Simulation summary

Formula; Space group; System; Functional; Remark; Result
the gas-phase reaction CrO2Cl2 → CrO2Cl + Cl; -; -; a collision-limit estimate on ωB97M-V//PBE0-D3(BJ); not checked against measurements; "log10 of an upper bound on the high-pressure rate constant in s⁻¹ (200 °C) -11.9; log10 of an upper bound on the high-pressure rate constant in s⁻¹ (300 °C) -6.8; log10 of an upper bound on the high-pressure rate constant in s⁻¹ (400 °C) -3.2"
the reaction N2* → 2 N* on Mo/N-terminated β-Mo2N(001); -; -; harmonic transition-state theory on RPBE//rev-vdW-DF2; the barrier may be too low, as DFT didn't follow the whole path; "log10 of the forward rate constant in s⁻¹ (200 °C) -1.7; log10 of the forward rate constant in s⁻¹ (300 °C) 0.9; log10 of the forward rate constant in s⁻¹ (400 °C) 2.8; log10 of the backward rate constant in s⁻¹ (300 °C, per site at unit coverages) -9.4; log10 of the reaction probability per collision from the gas (300 °C) -11.4"
amorphous Ga-Zn mixed oxide with a molar Ga-to-Zn ratio of 1:2; -; O atom (bonded to 1 Ga and 3 Zn at 1.87 to 2.09 Å), quenched structure 2, no defects; LAK on r2SCAN geometries; "such values missed their lab check; a learned potential made the glass"; quadrupole coupling C_Q of ¹⁷O -3.08 MHz
CH3CHCH2N(CH3)CH3 adsorbed on the Al-terminated θ-CuAl2(001) surface; -; -; r2SCAN+rVV10//rev-vdW-DF2; the same calculation in rev-vdW-DF2 missed its lab check; formation energy (against CH4(g), NH3(g) and H2(g)) 3.35 eV
gas-phase reaction La(allyl)3 → La(allyl)2 + allyl; -; -; a collision-limit estimate on ωB97M-V//PBE0-D3(BJ); not checked against measurements; "log10 of an upper bound on the high-pressure rate constant in s⁻¹ (200 °C) -13.8; log10 of an upper bound on the high-pressure rate constant in s⁻¹ (300 °C) -8.0; log10 of an upper bound on the high-pressure rate constant in s⁻¹ (400 °C) -3.9"
a free-standing (001) film of 8 cation layers cut from polar orthorhombic (Pca21) HfO2; -; polar axis c, with 2 × (O replaced by 2 F) on each face per 26 Å² cell, faces named by its polarization as cut; one-shot HSE06 on r2SCAN+rVV10 orbitals and geometries; "not checked against measurements; the film left that phase as it relaxed, and what it became depends on the search"; "excess energy per surface area (mean of both faces, relative to the crystal and free HF and H2O at 0 K) -1.566 J/m²; energy relative to the bulk monoclinic (P21/c) phase and free HF and H2O at 0 K -248.2 meV per cation"
elemental tantalum; Im-3m; freestanding NW (wire axis ∥ [100], D = 0.79 nm), 9-atom repeat unit, axial transport at 300 K; r²SCAN; "not checked against measurements; magnetic here, unlike the bulk, perhaps spuriously; functionals differ widely on its moments; its moments gain little, and may vanish with more k-points"; "ballistic conductance (Fermi level shifted by -0.2 eV) 8.33 G₀; ballistic conductance (Fermi level shifted by -0.1 eV) 9.56 G₀; ballistic conductance (Fermi level shifted by +0.1 eV) 9.83 G₀; ballistic conductance (Fermi level shifted by +0.2 eV) 10.1 G₀"
a-SiO2 terminated by OH at an areal density of 4.1 nm⁻²; -; "band of the bend of OH bonded to Si (mixed with the Si-O stretch of OH bonded to Si; motion of the slab's own bonds; the 3rd highest in wavenumber of 3 such; one mode per cell) at the reacting site before the step O-H* + O-SiMe2(NMe2)* → (O)2SiMe2* + HNMe2 (earlier: SiMe2(NMe2)2 binds at O-H and loses NMe2 as HNMe2), cell area 1.5 nm²"; rev-vdW-DF2; "not checked against measurements; one small patch, and a learned potential made the glass"; infrared intensity (per cell, field normal to the surface) 0.4 km/mol
*AlH(CH3)Cl → *Al(CH3)Cl + *H on the Al/Sc-terminated Al3Sc(111) facet; -; -; rev-vdW-DF2; -; "Al-H distance in the transition state (breaking bond) 2.03 Å; magnitude of the transition state's imaginary frequency (rigid slab) 42 cm-1; net Bader charge on the adsorbate in the transition state -1.05 e; zero-point correction to the forward barrier -0.04 eV"
InGaZnO4 in a low-density amorphous state at 5.53 g/cm³; -; O atom (bonded to 1 In and 2 Ga at 1.88 to 2.04 Å), quenched structure 6, no defects; LAK on r2SCAN geometries; "such values missed their lab check; a learned potential made the glass"; quadrupole coupling C_Q of ¹⁷O 5.73 MHz
Al-doped rutile TiO2 with 2 Al replacing Ti and 1 O vacancy per 16 formula units; -; lowest-energy config. found, (100) film, ε_biaxial = -1%, SG Cm; GGA-PBEsol; "not checked against measurements; the rutile cell can't hold a distortion that may lower it"; "strain energy relative to the stress-free cell 5.7 meV per formula unit; mean in-plane stress (positive if tensile) -3.0 GPa"
the aqueous cleavage of the Si-O bond of Si(OSiH3)2(OH)-OSiH3 (a cluster model of SiO2) by water (helped by HF); -; 3 further explicit waters, etchant at 1 mol/L, associative path; LC-ωPBE-D3(BJ)/SMD//B3LYP-D4; this method missed its lab check; "Gibbs energy barrier at 25 °C (largest rise from the reactants or any minimum reached first) 83.2 kJ/mol; log10 of the Eyring rate per bond in s⁻¹ (25 °C, 1 mol/L of etchant) -1.8"
bond scission in Si3H8* yielding SiH3SiHSiH3* + H* on Si-terminated CoSi2(111) after adsorption of an additional 16.1 Si atoms nm⁻²; -; surface cell area 1.12 nm²; RPBE//rev-vdW-DF2; -; "reverse activation barrier from the separately adsorbed products 1.53 eV; energy of the transition state relative to the gas-phase reactant 0.94 eV"
tetragonal P42/nmc HfO2 with Ba substituting 9.38% of the cation sites and charge-compensating vacancies on 4.69% of the O sites; -; no applied stress, one SQS realization with cell contents Hf29Ba3O61; LDA; "the same calculation in r2SCAN+rVV10 missed its lab check; a more distorted form of the stress-free polar phase is lower; the tetragonal cell is distorted, and is tetragonal only on average"; energy relative to the polar Pca21 phase -72.0 meV per formula unit
sinoite (disilicon dinitride oxide); -; Mo(i), chemical potentials referenced to the elemental phases; HSE; "a lower state may be missing; a hybrid suits this metal reservoir poorly; not checked against measurements"; "formation energy with Fermi level at valence band top (charge -1) 10.61 eV; formation energy with Fermi level at valence band top (charge -3) 21.71 eV; formation energy with Fermi level at valence band top (charge -4) 28.30 eV"
gas-phase dissociative ionization e⁻ + Mo(NMe2)4 → Mo(NMe2)3 + NMe2⁺ + 2 e⁻; -; -; r2SCAN-D4//ωB97X-D3(BJ); "not checked against measurements; a ground state's spin is unsure; the ion is taken intact, though it has a lower isomer"; thermochemical threshold energy at 0 K 11.34 eV
amorphous In-Ga-Zn-O (In:Ga:Zn = 5:1:3); -; "O atom (bonded to 3 In and 1 Zn; to 3 In without the defect; 2.53 Å from the defect) at interstitial H (charge -1; as H on metal; nearest metals In at 2.0 Å, In at 2.1 Å, In at 2.3 Å, Zn at 2.8 Å and Ga at 3.4 Å)"; HSE06 on r2SCAN geometries; "such values missed their lab check; a learned potential made the glass; usually not the lowest form at this charge; the sign means little, as η is near 1"; quadrupole coupling C_Q of ¹⁷O 3.56 MHz
hydroxyl-covered (0001) face of alpha-Al2O3 with 15.3 bridged OH groups/nm²; -; band of the symmetric C-H stretch of CH3 bonded to O (one mode per cell) at the reacting site after the step O-H* + Hf(MeCp)2Me(OMe) → O-Hf(MeCp)2(OMe)* + CH4, cell area 1.4 nm²; rev-vdW-DF2; "such values missed their lab check in r2SCAN+rVV10; the product may have lower forms"; harmonic wavenumber 2847 cm-1
a-ZrO2; -; reaction Zr-O + H2 → Zr-H + H-O of one molecule with one Zr-O bond, for one 2.01 Å Zr–O bond chosen for its low-energy transition state, attacked Zr coordinated by 7 O, leaving O by 2 Zr, Zr–O–Zr angle 150°; transition-state theory on r2SCAN+rVV10; "not checked against measurements; a learned potential made the glass; other bonds change too; may be several orders of magnitude too high; the search is unsure in glasses with a metal; the attacked bond doesn't fully break; no tunnelling or back reaction"; "log10 of the rate constant in s⁻¹ (once the molecule is beside the bond, 25 °C) 2.5; log10 of the rate per bond in s⁻¹ (in equilibrium with the gas at 1 bar, 25 °C) -9.1"
4H-carborundum; -; F(C), 4H polytype, charge 0, spin 1/2, on the quasi-cubic site of C, about Cs symmetry, nucleus: C with 4 Si at 1.87 to 1.89 Å, 4.4 Å from the atom with the most spin, mean of 2 alike; DD-PBE0 on HSE06 geometries; -; "isotropic ¹³C hyperfine coupling a 31.6 MHz; axial ¹³C hyperfine coupling b (A∥ = a + 2b) 1.81 MHz; net spin on the atom (in its Voronoi cell) 0.019 electrons"
gas-phase dissociative electron attachment e⁻ + GeCpMe3 → GeMe3⁻ + Cp; -; -; r2SCAN-D4//ωB97X-D3(BJ); not checked against measurements; thermochemical threshold energy at 0 K 1.44 eV
freestanding rutile-type TiO2 (P42/mnm) nanosheet with (110) faces and a thickness of 4 cation layers; -; biaxially strained by -2%, no adsorbates; r2SCAN+rVV10; this method missed its lab check; "change from the bulk in the spacing between cation layers 1 and 2 (counted from the surface, mean of both faces) 0.3 %; change from the bulk in the spacing between cation layers 2 and 3 (counted from the surface, mean of both faces) 4.8 %"
a-Si3N4 with an areal density of 4.3 per nm² for NH2 and 4.3 per nm² for NH; -; "reaction N-H* + HfCl4 → N-HfCl3* + HCl at a full inhibitor layer of butanoic acid (bound by nPrCOOH + NH2* → C4H7O2* + NH3; 4.3 per nm²), less one molecule per cell,, 1.16 nm² slab cell, gas phase at 10 Pa"; transition-state theory on HSE06-D3(BJ)//r2SCAN+rVV10; "not checked against measurements; its edge-sharing tetrahedra may be unusually reactive; one patch of a glass that a learned potential made; the slab has a lower form; with estimated vibrations"; "Arrhenius activation energy of the reaction from the adsorbed state (250 °C) 1.70 eV; log10 of the rate constant of the reaction from the adsorbed state in s⁻¹ (250 °C) -3.3; log10 of the reverse rate constant in s⁻¹ (250 °C) 7.6; log10 of the reaction probability per collision (250 °C) -5.5"
gas-phase ion-pair formation e⁻ + SiBr(OMe) → Si(OMe)⁺ + Br⁻ + e⁻; -; -; r2SCAN-D4//ωB97X-D3(BJ); not checked against measurements; thermochemical threshold energy at 0 K 7.02 eV
Mo-site-doped 2H-MoS2 (P63/mmc) with an atomic ratio Nb/(Mo + Nb) of 2% (3.7×10²⁰ cm⁻³); -; bulk layered material, ordered neutral dopants, lattice constants fixed at pristine r2SCAN+rVV10 values, SOC neglected; r2SCAN on r2SCAN+rVV10 geometries; the same calculation in HSE06 missed its lab check; "optical effective mass (undoped host with as many holes in rigid bands) 0.785 m_e; unscreened plasma energy (undoped host with as many holes in rigid bands) 0.805 eV"
a 4-atom Ag cluster on monolayer 1T-HfS2; -; unreacted with the surface; rev-vdW-DF2; the same calculation in r2SCAN+rVV10 missed its lab check; energy of the heaped or upright form less the flat-lying form -0.40 eV
gaseous Bi(SH); -; name: (sulfanyl)bismuth; ωB97M-V//ωB97X-D3(BJ); not checked against measurements; "vertical ionization energy 7.78 eV; adiabatic ionization energy 7.77 eV; vertical electron affinity 1.37 eV; adiabatic electron affinity 1.47 eV; anion vertical detachment energy 1.48 eV"
single Cr atom on freestanding GaSe monolayer with one Se vacancy in the top Se layer; -; -; HSE06+rVV10 on r2SCAN+rVV10 geometries; the same calculation in r2SCAN+rVV10 missed its lab check; "binding energy (at its deepest site, against the free atom, positive if bound) 2.53 eV; energy relative to an adatom on the pristine sheet (at its deepest site) -1.81 eV"
gaseous Ni(CNMe); -; name: (methyl isocyanide)nickel; CCSD(T)//ωB97X-D3(BJ); "not checked against measurements; a large triples correction"; "vertical ionization energy 6.53 eV; adiabatic ionization energy 6.38 eV"
moly disilicide; I4/mmm; Ru(Si); GGA-PBEsol; not checked against measurements; "formation energy relative to that of Ru's most stable site (extreme Mo-rich limit, where a native defect costs no energy) 0.00 eV; formation energy relative to that of Ru's most stable site (extreme Si-rich limit, where a native defect costs no energy) 7.89 eV; formation energy relative to that of Ru's most stable site (chemical potentials midway between their two extremes) 3.58 eV"
Ir on Pt's site beside a vacancy of Se in free-standing monolayer 1T-PtSe2; -; -; r2SCAN+rVV10 with spin–orbit coupling; such values missed their lab check; "transition level above valence band (+1/0) -0.14 eV; transition level below conduction band (+1/0) 1.53 eV; transition level relative to the vacuum level (+1/0) -5.89 eV; transition level above valence band (0/-1) 0.78 eV; transition level below conduction band (0/-1) 0.62 eV; transition level relative to the vacuum level (0/-1) -4.97 eV"
the gas-phase dissociative electron attachment e⁻ + LaEtCl2 → LaCl2⁻ + C2H5; -; -; PBE0-D3(BJ)//ωB97X-D3(BJ); not checked against measurements; thermochemical threshold energy at 0 K 1.52 eV